LiAu3Ti2O6 (C2/m) by r²SCAN -> average volume per atom 12 Å3/atom
B6 O12 W1 (R-3) by r²SCAN -> average volume per atom 11 Å3/atom
AgCu3O4 (silver copper oxide) (Pmmm) by r²SCAN -> average volume per atom 12 Å3/atom
As3 O9 Sb1 (Cc) by r²SCAN -> average volume per atom 15 Å3/atom
Mg9 S2 Se5 Te2 (Pmn21) by r²SCAN -> average volume per atom 27 Å3/atom
C4 N8 Sn1 Y2 (P21/m) by r²SCAN -> average volume per atom 14 Å3/atom
In1 O14 P2 Sb3 (C2/m) by r2SCAN+rVV10 -> average volume per atom 19 Å3/atom
Y5Ru4Te5 (yttrium ruthenium telluride) (P4/n) by r2SCAN+rVV10 -> average volume per atom 23 Å3/atom